Simulation summary

Ge$_{3}$Si in P$\bar{4}$m2, at 2 GPa; DFT (LDA) (remark: doubtful: the gap is so narrow that the bands may be inverted); directionally averaged hole effective mass (harmonic mean): 0.089 m_0
LaMn2SbAs in Cmcm; PBEsol+DMFT; largest screened d-shell local moment in the paramagnetic phase: 2.615 μ_B; maximum equal-time d-shell moment: 3.041 μ_B
Hf2TiSe3Te3 in P3m1; r2SCAN+D3(BJ)+SOC; DOS near E$_{F}$ (about ±0.2 eV): 0.234 states/eV per atom
wurtzite OZn, [1$\bar{1}$00] axis strained uniaxially by -1%; rigid-ion Morse (force field); strain energy E$_{s}$: 0.380 meV atom⁻¹; σ (uniaxial, tension positive): -1.031 GPa
BiSbSeTe$_{2}$ in P2/m, [010] axis strained uniaxially by +1.5%; PET-OMAD-S+D3(BJ) (machine-learned potential) (remark: without LO-TO splitting); highest-frequency Γ mode without LO–TO splitting: 162 1/cm
D019 Al$_{3}$Ti; DFT-PBEsol; heat of formation: -0.33 eV per atom [experiment: Al3Ti (I4/mmm): formation enthalpy = -149.6 kJ/mol (from fcc Al and alpha-Ti)]
CaSbNO2 in Ima2, No. 46, lattice fixed to that of SrSbNO2; DFT (LDA); calculated band-gap energy: 0.55 eV
SrMg2N2 in P-3m1; mBEEF; volume per atom: 14.3 Å3/atom
Cu$_{2}$MgSr in R$\bar{3}$m; HISS; DOS near E$_{F}$ (about ±0.2 eV): 0.401 states/eV per atom; average electron speed at the Fermi level: 8.430 10⁵ m/s
HfMoPdTi in F$\bar{4}$3m, with the lattice vectors of HfTiMoCu; DFT-r2SCAN; electron-phonon coupling strength λ: 0.116; electronic MFP λ$_{e}$ (T = 300 K): 17.80 nm
Al$_{3}$As$_{4}$In$_{2}$Sb in Cm; SCAN; calculated band-gap energy: 1.01 eV
Be$_{3}$SeTe$_{4}$Zn$_{2}$ in R3m; r2SCANh; calculated smallest valence-to-conduction band gap at the same k-point: 2.283 eV